According to r2SCAN+D3(BJ), monoclinic ReSeTe (space group Pm, #6) has a volumetric mass density of 9.396 g cm⁻³, an average nearest-neighbor distance of 2.559 Å, a unit-cell parameter a of 6.085 Å, a cell length b of 3.236 Å, a c of 7.296 Å and a β angle of the conventional unit cell of 104.9 °.

At the r²SCAN level, ZrMn2O6 (space group P-31m) (remark: not the ground state) shows a volumetric mass density of 5.296 g cm⁻³, an average nearest-neighbor distance of 1.910 Å, a unit-cell parameter a of 4.853 Å, a c of 4.567 Å and an average Zr-site bond length (6 nearest neighbors) of 2.115 Å.

At the PBEsol level, RbTlIn2Se2 (space group P-1) shows a volumetric mass density of 6.201 g cm⁻³, an average nearest-neighbor distance of 2.880 Å, a unit-cell parameter a of 6.634 Å, a cell length b of 6.708 Å, a c of 9.323 Å and an average distance d_avg from Rb to the 14 nearest atoms of 3.725 Å.

According to r²SCAN, rhombohedral AuPbAs (space group R3m, #160) has a volumetric mass density of 8.250 g cm⁻³, an average nearest-neighbor distance of 2.494 Å, a unit-cell parameter a of 4.191 Å, a c of 19.02 Å and an average Pb-site bond length (4 nearest neighbors) of 2.715 Å.

According to r²SCAN, tetragonal CaLa2PtN (space group P4/mmm, #123) has a volumetric mass density of 7.436 g cm⁻³, an average nearest-neighbor distance of 2.620 Å, a unit-cell parameter a of 5.035 Å, a c of 4.643 Å and an average Pt-site bond length (12 nearest neighbors) of 3.469 Å.

According to r²SCAN, Hg5S2SeTe2 (space group R3m) has a volumetric mass density of 7.658 g cm⁻³, an average nearest-neighbor distance of 2.666 Å, a unit-cell parameter a of 4.410 Å, a c of 54.13 Å and an average Hg-site bond length (4 nearest neighbors) of 2.707 Å.

At the rVV10 level, rhombohedral TlSnI3 (space group R-3, #148) shows a volumetric mass density of 5.157 g cm⁻³, an average nearest-neighbor distance of 3.256 Å, a unit-cell parameter a of 8.234 Å and a mean distance between the I site and its first-shell neighbors of 3.216 Å.

According to r²SCAN, V2PdSi2 (space group Immm) has a volumetric mass density of 6.446 g cm⁻³, an average nearest-neighbor distance of 2.428 Å, a unit-cell parameter a of 3.788 Å, a cell length b of 5.096 Å, a c of 7.059 Å and an average V-site bond length (15 nearest neighbors) of 2.862 Å.

According to r²SCAN, hexagonal BaSrZn4 (space group P6/mmm, #191) has a volumetric mass density of 5.076 g cm⁻³, an average nearest-neighbor distance of 2.907 Å, a unit-cell parameter a of 4.578 Å, a c of 8.769 Å and an average Zn-site bond length (3 nearest neighbors) of 2.643 Å.

At the r²SCAN level, Ca2PoTe (space group P4/mmm) shows a volumetric mass density of 5.134 g cm⁻³, an average nearest-neighbor distance of 3.230 Å, an average distance d_avg from Po to the 6 nearest atoms of 3.230 Å and an average distance d_avg from Te to the 6 nearest atoms of 3.230 Å.

At the r²SCAN level, cubic PtSi (space group Pm-3m, #221) shows a volumetric mass density of 12.99 g cm⁻³, an average nearest-neighbor distance of 2.646 Å, a unit-cell parameter a of 3.056 Å and an average Pt-site bond length (8 nearest neighbors) of 2.646 Å. Experiment gives PtSi (orthorhombic, Pnma) a density of 12.4 g/cm³ (298 K).

According to PBEsol, tetragonal Mg3RhCd2 (space group P4/mmm, #123) has a volumetric mass density of 6.077 g cm⁻³, an average nearest-neighbor distance of 2.829 Å, a unit-cell parameter a of 3.277 Å and an average Cd-site bond length (14 nearest neighbors) of 3.134 Å.

According to r²SCAN, orthorhombic Hf2WN (space group Immm, #71) has a volumetric mass density of 14.37 g cm⁻³, an average nearest-neighbor distance of 2.127 Å, a unit-cell parameter a of 3.277 Å, a cell length b of 3.982 Å, a c of 9.824 Å and an average W-site bond length (2 nearest neighbors) of 1.991 Å.

According to PBEsol, tetragonal BaAuIn5 (space group P4/mmm, #123) has a volumetric mass density of 8.137 g cm⁻³, an average nearest-neighbor distance of 3.028 Å, a unit-cell parameter a of 4.893 Å, a c of 7.744 Å and an average Au-site bond length (8 nearest neighbors) of 2.885 Å.

According to HSE06, TlPF6 (space group R-3m) has a volumetric mass density of 4.512 g cm⁻³, an average nearest-neighbor distance of 1.801 Å, a unit-cell parameter a of 7.639 Å, a c of 7.632 Å and an average P-site bond length (6 nearest neighbors) of 1.613 Å. In experiments on TlPF6 (phase not stated), the density is 4.6 g/cm³ (298 K).

At the r²SCAN level, Li2LaS3 (space group P-3m1) shows a volumetric mass density of 3.280 g cm⁻³, an average nearest-neighbor distance of 2.721 Å, a unit-cell parameter a of 4.178 Å, a c of 8.339 Å and an average Li-site bond length (6 nearest neighbors) of 2.769 Å.